Simulation summary

| Crystal | Symmetry | Theory | net magnetic moment μ [μB per atom] |
|---|---|---|---|
| LiSnBr$_3$ | R3c | r2SCAN | 0.00 |